Simulation summary

formula  space group  case  method  remark  result
HfS2, P-3m1 phase, with 2.08% of S replaced by Cl (6.2 × 10^20 cm^-3)  -  bulk layered material, ordered neutral dopants, lattice constants fixed at pristine r2SCAN+rVV10 values, SOC neglected  TASK on r²SCAN+rVV10 geometries  not checked against measurements  height of the Fermi level above the conduction band bottom in the undoped crystal with the same free-electron density and a uniform neutralising background 0.113 eV
alpha-quartz GeO2  P3121  Al on Ge's site next to F on O's site, charge +1, spin 1/2, about C1 symmetry, nucleus: Ge with 4 O at 1.72 to 1.84 Å, 1.84 Å from the atom with the most spin  r²SCAN on HSE06 geometries  HSE06, which gave the structure, may spread the hole too far; the isotropic part lacks core polarization  a_iso(⁷³Ge) 11.2 MHz; ⁷³Ge axial hyperfine parameter b (defined by A∥ = a + 2b) 0.35 MHz
α-cristobalite SiO2(101) with 4.9 single silanols per nm²  -  band of the bend of CH bonded to two C and Ru (the 5th highest in wavenumber of 6 such; 2 modes per cell) at the reacting site after the step O-H* + RuCpEt(CO)2 → O-Ru(C5H5)(CO)2* + C2H6, 1.6 nm² cell  rev-vdW-DF2  such values missed their lab check in r2SCAN+rVV10; the product may have lower forms  intensity-weighted harmonic frequency ΣI_iω_i/ΣI_i 920 1/cm
gallium mononitride  F-43m  tensile loading in the [110] direction, uniaxial stress state  DFT (r2SCAN)  -  tensile stress (true) at 30% extension 34.8 GPa; tensile stress (true) at 32.5% extension 32.0 GPa
4H-SiC  P63mc  Ti on Si's site next to interstitial O, 4H polytype, charge +1, spin 1/2, on the quasi-cubic site of Si, about Cs symmetry  r²SCAN on HSE06 geometries  -  net unpaired spin on all carbon atoms combined 0.75 electrons; net unpaired spin on all oxygen atoms combined 0.07 electrons; net unpaired spin on all silicon atoms combined 0.05 electrons; net unpaired spin on all titanium atoms combined 0.13 electrons
O vacancy with 2 added F atoms near the amorphous HfO2/amorphous SiO2 interface  -  at a depth of 2.0 Å in amorphous HfO2 from interface 1  hybrid DFT (HSE06)  one site in one model; a nearby site is lower; a lower state of another sort isn't counted; not checked against measurements  total binding energy with respect to 2 isolated F atoms (positive = stable), with the charge state held at +1 8.81 eV
amorphous In-Zn oxide (In:Zn = 1:3)  -  O atom (bonded to 1 In and 3 Zn at 1.93 to 2.13 Å), defect-free, quenched sample 5  HSE06 on r²SCAN geometries  such values missed their lab check; a learned potential made the glass  ¹⁷O quadrupolar coupling constant C_Q 1.78 MHz
CH3CH2OH on Ir(111) with 7.8 preadsorbed Cl atoms per nm²  -  A = 1.03 nm²  optB88-vdW//rev-vdW-DF2  the same calculation in rev-vdW-DF2 missed its lab check on clean surfaces; the layer rearranges into a higher form than its reference, and a lower one may exist; the search may have missed a lower arrangement of the layer  ΔE_ads (negative for stable adsorption) -0.81 eV; shift in adsorption energy vs. the clean surface (positive if weaker) 0.02 eV
near-interface V_O, SiO2 on the polar faces of Al0.25Ga0.75N  -  3.0 Å into the amorphous SiO2 from interface 1, the metal face, (0001), of Al0.25Ga0.75N against SiO2, total charge +1, reaction: Si-H-Si → Si-Si + H on a nearby anion  HSE06 + transition-state theory with a kT/h prefactor  one path at one site in one model; not checked against measurements  log10 of the forward rate constant (s⁻¹) from the ZPE-corrected barrier at 125 °C -10.1; log10 of the forward rate constant (s⁻¹) from the ZPE-corrected barrier at 400 °C -0.4; log10 of the ZPE-corrected reverse rate constant in s⁻¹ at 125 °C -4.7; log10 of the ZPE-corrected reverse rate constant in s⁻¹ at 400 °C 2.7
alpha-aluminum(III) oxide  R-3c  point defect Ta_Al, charge -1, spin 3/2, about C3 symmetry, nucleus: Ta with 6 O at 2.11 to 2.16 Å, part of the defect and with the most spin  DD-PBE0 on HSE06 geometries  transition-metal guests' couplings missed their lab check; the orbital term is left out, and may be large; the isotropic part lacks core polarization  A_dip(¹⁸¹Ta) (A∥ = A_iso + 2A_dip) -0.63 MHz
amorphous In-Ga-Zn oxide (In:Ga:Zn = 2:1:2)  -  O atom (of a hydroxyl; neighbours Zn at 2.03 Å (which has 5 O), Zn at 2.20 Å (4 O), In at 2.28 Å (5 O); H at 0.968 Å; 0.97 Å from the defect) at interstitial H (charge +1; as a hydroxyl; nearest metals Zn at 2.5 Å, Zn at 2.6 Å, In at 2.8 Å, In at 2.8 Å and In at 3.2 Å)  LAK with a full core hole on r²SCAN geometries  such values missed their lab check; a learned potential made the glass; includes a lasting rearrangement of the glass  chemical shift of the O K absorption edge onset vs. the same atom with the defect absent 1.11 eV; ΔE_centroid (O K-edge XAS, relative to the same atom without the defect) 0.61 eV
Ge(100)-(2×1), with one H on each dimer atom  -  C atom (in C6H14N; bonded to H, N and 2 C; one of 2 alike) of the adsorbed product of the step Ge-H* + SiH3(NiPr2) → Ge-NiPr2* + SiH4, coverage 0.78 per nm²  HSE06 ΔSCF on r²SCAN+rVV10 geometries  the product may have lower forms  EB(C 1s) (adsorbate-free surface E_vac = 0, calibrated to one experimental line) 290.16 eV
amorphous In-Ga-Zn-O (In:Ga:Zn = 3:1:1)  -  O atom (bonded to 1 In and 2 Ga; 3.69 Å from the defect) at interstitial H (charge +1; as a hydroxyl; nearest metals Zn at 2.4 Å, Zn at 2.4 Å, In at 2.7 Å, In at 2.9 Å and Ga at 3.0 Å)  DFT (r2SCAN)  not checked against measurements; a learned potential made the glass; without the cell's charged background, about 0.2 eV higher per unit of positive charge; with the core hole its sign may differ  initial-state O 1s binding energy relative to the average for oxygen in the defect-free film 0.19 eV; initial-state chemical shift of the O 1s XPS binding energy from the same atom's defect-free value -0.01 eV
aqueous-phase hydrolysis of the W-O linkage by H3O⁺ in the WO2(OH)-OWO2OH cluster representing WO3  -  microsolvated by 3 additional H2O, c(etchant) = 1 mol/L, bond hydrolysis  ωB97M-V/C-PCM//B3LYP-D4  this method missed its lab check; includes the metal's uptake of water; the metal may hold too few waters; forms with a further bridge, which can be much lower, were left out  Gibbs free energy of the reactant complex relative to the separated reactants at 25 °C -52.8 kJ/mol; transition-state Gibbs energy with respect to the separated reactants (W–O scission, 25 °C) 7.4 kJ/mol; G_rel of the product complex (25 °C, reference: infinitely separated reactants) -13.1 kJ/mol
Al(CH3)3 adsorbed on Al/Ir-terminated IrAl(110) precovered with 2.9 CH2CHCH2 per nm²  -  1.02 nm² cell  rev-vdW-DF2  a bond is so stretched that an adsorbate may be little more than its pieces; an adsorbed state may be short-lived; it may split as it lands  d_min(Al–Ir), adsorbate Al to surface Ir 2.48 angstrom; shortest Al-Al bond length at the adsorbate/surface interface 3.13 angstrom; d_min(C–Ir), adsorbate C to surface Ir 2.19 angstrom; largest Al-C bond length inside the adsorbate 2.01 angstrom
Mo2C  Pbcn  interstitial Si  optB86b-vdW on r²SCAN geometries  not checked against measurements  dissolution energy of Si, referenced to bulk Si 3.51 eV